DFT results

* clean TiN(100) surface, O atom (in C5H2F5O2; bonded to C, and to Ti of the surface; accepting an H bond from O) of reacted hexafluoroacetylacetone (enol) (split into C5H2F5O2 (on Ti) and F (on Ti)), coverage 0.86 per nm²: r²SCAN on r²SCAN+rVV10 geometries (remark: other products may be lower) Bader charge of O (ground state) -1.24 e, Bader charge of O (with the core hole, counting its charge) -0.75 e, adsorbate's gain of Bader electrons with the core hole (which overstates the charge transfer) 0.53
* aqueous reaction H3PO4 + Al(OH)2(OAlF2(H2O))(H2O) → P(O)(OH)2(OAlF2(H2O)) + Al(OH)3(H2O), undissociated molecules at 1 mol/L in pure water, no explicit solvent: r²SCAN-D4/SMD//B3LYP-D4 (remark: checked against only a few measurements) Gibbs energy of reaction at 25 °C 7.0 kJ/mol
* atomically adsorbed chlorine on the silicon-terminated (210) face of HfSi (indexed with b < c < a): detailed balance with unit sticking on optB88-vdW//rev-vdW-DF2 (remark: the same calculation in rev-vdW-DF2 missed its lab check on binding energies) log10 of the desorption rate constant in s⁻¹ (200 °C) -28.9, log10 of the desorption rate constant in s⁻¹ (300 °C) -21.4, log10 of the desorption rate constant in s⁻¹ (400 °C) -16.2
* monoclinic InGaZnO4 (P2/m, monoclinic), O vacancy (V_O), with its cations ordered, on the O site with 3 In + 1 Zn neighbours at a mean 2.12 Å, net spin 0 μB at charge +2 and 1 μB at charge +1, in a metastable form at charge +2: HISS (remark: one charge is never the lowest (negative U)) mass-weighted displacement ΔQ between the charge states (+2/+1) 4.13 amu^½ Å, largest displacement of an atom between the charge states (+2/+1) 0.22 Å
* B2 YRh: PBEsol + Boltzmann transport with electron-phonon scattering (remark: the same calculation in r2SCAN missed its lab check on Hall coefficients for a constant mean free path; may not be converged) ordinary weak-field Hall coefficient at 295 K (negative if electron-like) 0.725 ×10⁻¹⁰ m³/C, phonon-limited Hall mobility at 295 K 11 cm²/(V s)
* ruthenium (0001) surface with a quarter monolayer of oxygen adsorbed at hcp sites in a (2×2) pattern, reaction HfCl4 → HfCl3* + Cl* (dissociative adsorption), 1.01 nm² cell: r²SCAN+rVV10 (remark: not checked against measurements) adsorption energy before reaction (negative if bound) -2.81 eV, reaction energy (from the separated reactants to the product) -2.68 eV
* short-circuited Pt(001)/BaTiO3(001)/Pt(001) capacitor with a tetragonal P4mm film, 25 cation planes thick, ending in TiO2, fcc Pt strained to fit the film, abrupt single-domain model: PBEsol on r²SCAN+rVV10 geometries (remark: not checked against measurements; carriers spilled into the film in r2SCAN+rVV10, so barriers and fields reflect a pinned band edge, not the interface) out-of-plane electric field in the film (negative if it opposes the polarization) -1.0 MV/cm
* orthorhombic La4C2Cl5 (Immm, orthorhombic), r2SCAN structure, axes a < b < c: r²SCAN + Boltzmann transport with a constant mean free path (remark: this method missed its lab check; without dispersion, so weakly bound layers or chains may lie too far apart; a component's sign depends on the scattering that is assumed; may not be converged; so anisotropic that a polycrystal's value can lie far from the mean; numerically unsure, as it hardly conducts in one direction) ordinary weak-field Hall coefficient at 295 K (negative if electron-like) (field along a) 26.4 ×10⁻¹⁰ m³/C, ordinary weak-field Hall coefficient at 295 K (negative if electron-like) (field along b) -31.9 ×10⁻¹⁰ m³/C, ordinary weak-field Hall coefficient at 295 K (negative if electron-like) (field along c) -11.8 ×10⁻¹⁰ m³/C, ordinary weak-field Hall coefficient at 295 K (negative if electron-like) (averaged over directions) -5.75 ×10⁻¹⁰ m³/C
* gas-phase reaction [Al(nPr)3]2 → 2 Al(nPr)3: a collision-limit estimate on ωB97M(2)//PBE0-D3(BJ) (remark: not checked against measurements; at the collision or kT/h limit) log10 of an upper bound on the high-pressure rate constant in s⁻¹ (400 °C) 13.1
* H_i in a-In-Zn-O (In:Zn = 5:1), charge -1, as a hydroxyl whose O is bonded to Zn at 1.91 Å, Zn at 1.96 Å, with the next O 1.55 Å from H: r²SCAN (remark: a learned potential made the glass; this method's wavenumbers just missed their lab check) harmonic O-H stretch wavenumber 2931 cm-1, O-H bond length 1.000 Å, Bader charge of H 0.61 e
* SiCl4 adsorbed on amorphous SiO2 with 4.1 F per nm², coverage 0.69 per nm², intact: r²SCAN+rVV10 (remark: not checked against measurements; one small patch, and a learned potential made the glass; the surface is metastable, as it has a lower form) adsorption energy (negative if bound) -0.50 eV
* 4H-SiC(0001), with one H on each top Si atom, after adsorbing 12.2 O per nm², reaction O(g) → O(surface), 0.98 nm² cell: HSE06//r²SCAN+rVV10 (remark: r2SCAN+rVV10 missed its lab check on metals; a rebuilt layer, which a real surface needn't reach; on the hexagonally stacked one of this polytype's two terraces) mean reaction energy (from zero up to this coverage) -6.99 eV